First-principles data

1. tetragonal CeNaSi2N4 (I-4, no. 82): PBE calculated min. direct gap 0.22 eV
2. delafossite AgLuO2: HSE06 calculated min. direct gap 4.38 eV